Computed values

I4/mcm CuAl2(211) on Pna21 CdP2(100) by r2SCAN+rVV10 with HSE06 band edges (remark: this method failed a lab check: a barrier's change between two metals on one substrate) => n-type Schottky barrier height 1.04 eV, p-type Schottky barrier height 1.08 eV